Calculations on Sc$_6$C$_2$AsSe$_3$ (C2/m, #12) with r2SCAN meta-GGA yield a Sc 3d orbital occupancy per atom of 1.8, a scandium 3d band centre (filled states only, Fermi level at zero) of -3.19 eV, a C 2p orbital occupancy per atom of 3.6, a carbon 2p band centre (filled states only, Fermi level at zero) of -2.35 eV, an As 4s orbital occupancy per atom of 1.5 and an arsenic 4s band centre (filled states only, Fermi level at zero) of -11.41 eV.
Calculations on FrPaB$_2$O$_6$ (Pmn2$_1$, #31) with r²SCAN + spin-orbit coupling yield a r2SCAN band gap with spin-orbit coupling of 3.24 eV.
With r2SCAN meta-GGA, we obtain for the 119Sn Mössbauer spectrum of BaAg2Sn (R-3m) a Sn Mössbauer shift δ (w.r.t. CaSnO$_3$ or SnO$_2$) of 1.77 mm/s, a quadrupolar splitting for Sn of 0.48 mm/s, an electric field gradient V$_{zz}$ at Sn of -5.81 ×10²¹ V/m² and an EFG asymmetry parameter η at the Sn site of 0.00.
With r²SCAN+rVV10, we obtain for Sr2HfSe4 (Pbam) a hole effective mass along the b axis of 0.45 m_0, a m$_h$* along c of 0.62 m_0 and a hole effective mass along the a axis of 1.3 m_0.
Calculations on SrEuBr$_2$F$_2$ (P4mm, #99) with r²SCAN+rVV10 yield an in-plane electron effective mass m*$_{ab}$ of 0.46 m_0 and an electron m* (∥ c) of 1.0 m_0.
Calculations on La$_2$Cu$_2$Al intermetallic (C2/c, #15) with r2SCAN meta-GGA yield an unscreened plasma frequency of 2.71 eV, a Fermi velocity v$_F$ (rms) of 3.10 ×10⁵ m/s, a ρ$_{0λ}$ product of 22.2 ×10⁻¹⁶ Ω m², a minimum plasma energy ħω_p of 2.44 eV, a maximum plasma frequency of 3.16 eV and a product of resistivity and electron mean free path along the most favourable axis of 16.9 ×10⁻¹⁶ Ω m².
Calculations on the lanthanum rhodium zinc silicide La$_3$Rh$_2$Zn$_2$Si$_4$ (Immm, #71) with r2SCAN meta-GGA yield a total magnetic moment per atom of 0.04 μB/atom.
With r2SCAN meta-GGA, we obtain for the titanium vanadium carbide TiV$_5$C$_4$ (C2/m, #12) a shear modulus G of 114 GPa, a Young's modulus E of 293 GPa, a Poisson's ratio of 0.29, a ρ of 5.55 g/cm^3, a bulk modulus of 231 GPa and a universal anisotropy factor A$_U$ of 1.1.
With r2SCAN meta-GGA, we obtain for the platinum telluride Pt$_2$Te (P6$_3$/mmc, #194) an ε″ (interband, 0.5 eV) of 42, an ε″ (interband, 0.75 eV) of 39, an ε″ (interband, 1 eV) of 41, an ε″ (interband, 1.25 eV) of 39, an ε″ (interband, 1.5 eV) of 26 and an ε″ (interband, 2 eV) of 23.
Calculations on Li$_2$BaAsP (I4mm, #107) with r2SCAN meta-GGA yield an n-type DOS effective mass of 0.88 m_0, an effective density of states for electrons at T = 300 K of 2.1e+19 cm⁻³, an energy difference between the first and second conduction bands of 4.05 eV, a hole effective mass m$_h$* of 0.52 m_0, a density-of-states mass m$_d$* for holes of 1.7 m_0 and a 300 K effective density of valence-band states N$_V$ of 5.7e+19 cm⁻³.
Calculations on HgGa$_4$P$_4$Se (R3m, #160) with r2SCAN meta-GGA yield a ∂E$_g$/∂p of 72.6 meV/GPa, a theoretical bandgap volume deformation potential α$_V$ of -5.73 eV, a theoretical direct-gap volume deformation potential a$_V$ of -5.73 eV and a bulk modulus of 78.9 GPa.
Calculations on the lithium protactinium titanium telluride Li$_3$PaTi$_2$Te$_6$ (C2/m, #12) with r²SCAN+rVV10 yield a mean atomic volume of 25.4 Å^3/atom.
Calculations on SrLu$_2$O$_4$ (strontium lutetium oxide) (Cmcm, #63) with r2SCAN meta-GGA yield a ∂E$_g$/∂p of -21.7 meV/GPa, a theoretical bandgap volume deformation potential α$_V$ of 3.02 eV, a theoretical direct-gap volume deformation potential a$_V$ of 2.88 eV and a bulk modulus of 139 GPa.
With r²SCAN+U, we obtain for the potassium actinium cobalt oxide KAcCoO$_4$ (P2$_1$/m, #11) a shortest Co–O bond length of 1.79 Å, a shortest Ac–O bond length of 2.51 Å and a shortest K–O bond length of 2.67 Å.
With r2SCAN meta-GGA, we obtain for La$_5$Al$_2$Sn$_2$ intermetallic (Cmce, #64) a resistivity × MFP, worst axis of 86.2 ×10⁻¹⁶ Ω m².
With r2SCAN meta-GGA, we obtain for the platinum tin germanide Pt$_9$Sn$_2$Ge (P4/mmm, #123) an incompressibility of 224 GPa.